Calculated properties

HSE06 gives orthorhombic GaIn$_2$SbN$_4$ (Amm2) a density of electronic states g(E) within roughly 0.2 eV on either side of the Fermi level of 0.059 states/eV per atom. PBEsol predicts that AuCuFe2O4 (P-6m2) (remark: doubtful: it relaxed to a cell whose proportions differ from the given one's by over 8%) has a density of electronic states g(E) within roughly 0.2 eV on either side of the Fermi level of 0.865 states/eV per atom, a spin polarisation in the vicinity of the Fermi level of -90.66 % and a largest atomic spin magnetic moment of 1.013 Bohr magnetons. PBEsol gives monoclinic MoCo$_4$Nb (C2/m) a density of electronic states g(E) within roughly 0.2 eV on either side of the Fermi level of 1.318 states/eV per atom, a spin polarisation in the vicinity of the Fermi level of -36.24 %, a modulus of rigidity (Hill average) of 94.97 GPa, an aggregate Young's modulus Y (VRH) of 251.8 GPa, a largest atomic spin magnetic moment of 0.735 Bohr magnetons and a Voigt-Reuss-Hill Poisson ratio ν$_{VRH}$ of 0.326. HSE06 gives rock salt HgSe (Fm$\bar{3}$m) a density of electronic states g(E) within roughly 0.2 eV on either side of the Fermi level of 0.398 states/eV per atom and a ⟨v$_F$⟩ of 6.673 10⁵ m/s.